Formula  Symmetry  Theory  Result
CrS6Tl3U2  #12  r2SCAN+rVV10  first-neighbor distance r(Cr–S) 2.51 Å; first-neighbor distance r(U–S) 2.71 Å; first-neighbor distance r(Tl–S) 3.16 Å
Ge3VCl9  Cc  r2SCAN+U+rVV10  first-neighbor distance r(V–Cl) 2.23 Å; first-neighbor distance r(Ge–Cl) 2.31 Å
Sr5CaAu6  Immm  r²SCAN  first-neighbor distance r(Ca–Au) 3.18 Å; first-neighbor distance r(Sr–Au) 3.22 Å
Ca2InRh2  #127  r²SCAN  dNN(Rh–Rh) 2.57 Å; first-neighbor distance r(Rh–In) 2.71 Å; first-neighbor distance r(Ca–Rh) 2.95 Å